Computed values

orthorhombic Sr9FeO10 in Pmmm, double counting: following, kelvin: 600 / PBEsol+DMFT at 600 K / magnetic ions' share of the states at the poorer edge of the gap by DMFT, taken as 0 if there is no gap or a wide band sets it 64 %